DFT results

## monoclinic ZrO2 [P21/c], Nb on Zr's site next to a vacancy of O, charge -1, spin 1, on the O site with 4 Zr at a mean 2.21 Å, about C1 symmetry, nucleus: Zr with 7 O at 2.05 to 2.29 Å, 3.43 Å from the atom with the most spin
DD-PBE0 on HSE06 geometries results
remark: not checked against measurements
quadrupole coupling eQVzz/h of ⁹¹Zr: -20.0 MHz